We ran r2SCAN+rVV10 on FeNb2S4 [P-3m1] and found that its E_exfol is 27.7 meV/Å², its E_exfol/atom is 38 meV atom⁻¹, its monolayer DOS at E_F is 0.33 per eV per atom, its work function of the layer is 6.02 eV and its net magnetic moment of the monolayer is 3.39 μB per formula unit.
We ran r2SCAN+rVV10 on monoclinic ScHfTe4 [P2/m, #10] and found that its E_exfol is 22.3 meV/Å², its E_exfol/atom is 102 meV atom⁻¹, its monolayer DOS at E_F is 0.28 per eV per atom, its work function of the layer is 5.78 eV and its vertical distance between the top and bottom atoms of a layer is 3.60 angstrom.
We ran r2SCAN+rVV10 on tetragonal TlReO2F4 [P-421m, #113] and found that its E_exfol is 15.2 meV/Å², its E_exfol/atom is 26 meV atom⁻¹ and its monolayer IP is 8.63 eV.
We ran r2SCAN+rVV10 on tetragonal CaCoB [P4/nmm, #129] and found that its E_exfol is 79.4 meV/Å², its E_exfol/atom is 167 meV atom⁻¹, its monolayer DOS at E_F is 0.59 per eV per atom, its work function of the layer is 3.46 eV and its vertical distance between the top and bottom atoms of a layer is 4.59 angstrom.
When monoclinic PtSbSe4 [C2/m, #12] is calculated with r2SCAN+rVV10, the E_exfol is 21.6 meV/Å², the E_exfol/atom is 89 meV atom⁻¹, the monolayer DOS at E_F is 0.44 per eV per atom, the work function of the layer is 4.86 eV and the vertical distance between the top and bottom atoms of a layer is 3.13 angstrom.
We ran r2SCAN+rVV10 on tetragonal SrFeB [P4/nmm, #129] and found that its E_exfol is 71.5 meV/Å², its E_exfol/atom is 163 meV atom⁻¹, its monolayer DOS at E_F is 0.68 per eV per atom, its work function of the layer is 3.12 eV and its net magnetic moment of the monolayer is 1.58 μB per formula unit.
When rhombohedral molybdenum disulphide (MoS2) [R3m, #160] is calculated with r2SCAN+rVV10, the E_exfol is 22.3 meV/Å², the E_exfol/atom is 65 meV atom⁻¹, the monolayer IP is 6.15 eV and the electron affinity of the monolayer is 4.41 eV.
When rhombohedral Ca2SI2 [R-3m, #166] is calculated with r2SCAN+rVV10, the E_exfol is 12.5 meV/Å², the E_exfol/atom is 39 meV atom⁻¹ and the monolayer IP is 6.79 eV.
When triclinic C22H18CoN2O10 [P-1, #2] is calculated with r2SCAN+rVV10, the E_exfol is 20.8 meV/Å², the E_exfol/atom is 60 meV atom⁻¹, the interlayer binding energy without relaxation of the isolated layer is 31.6 meV/Å², the monolayer IP is 4.74 eV and the electron affinity of the monolayer is 3.64 eV.
When monoclinic YbYCl6 [C2, #5] is calculated with r2SCAN+rVV10, the E_exfol is 9.8 meV/Å², the E_exfol/atom is 49 meV atom⁻¹, the monolayer IP is 8.44 eV and the electron affinity of the monolayer is 7.66 eV.
When monoclinic TaNbS4 [Pm, #6] is calculated with r2SCAN+rVV10, the E_exfol is 22.0 meV/Å², the E_exfol/atom is 71 meV atom⁻¹ and the monolayer IP is 6.25 eV.
We ran r2SCAN+rVV10 on rhombohedral Ta3NbS8 [R-3m, #166] and found that its E_exfol is 21.8 meV/Å², its E_exfol/atom is 71 meV atom⁻¹, its exfoliation energy from a more stable stacking is 23.5 meV/Å², its monolayer DOS at E_F is 0.52 per eV per atom and its work function of the layer is 5.23 eV.
We ran r2SCAN+rVV10 on CmHAt2 [P63/mmc] and found that its E_exfol is 16.5 meV/Å², its E_exfol/atom is 60 meV atom⁻¹ and its monolayer IP is 5.83 eV.
When trigonal Ba2Se [P-3m1, #164] is calculated with r2SCAN+rVV10, the E_exfol is 49.0 meV/Å², the E_exfol/atom is 302 meV atom⁻¹, the monolayer DOS at E_F is 0.83 per eV per atom, the work function of the layer is 3.14 eV and the vertical distance between the top and bottom atoms of a layer is 3.89 angstrom.
When orthorhombic CrTeI [Pmmn, #59] is calculated with r2SCAN+rVV10, the E_exfol is 16.0 meV/Å², the E_exfol/atom is 57 meV atom⁻¹, the monolayer DOS at E_F is 0.14 per eV per atom, the VB–CB overlap (monolayer) is 0.19 eV and the work function of the layer is 5.50 eV.
When Mn3VSe8 [R-3m] is calculated with r2SCAN+rVV10, the E_exfol is 20.5 meV/Å², the E_exfol/atom is 73 meV atom⁻¹, the exfoliation energy from a more stable stacking is 22.3 meV/Å², the monolayer DOS at E_F is 0.18 per eV per atom and the VB–CB overlap (monolayer) is 0.08 eV.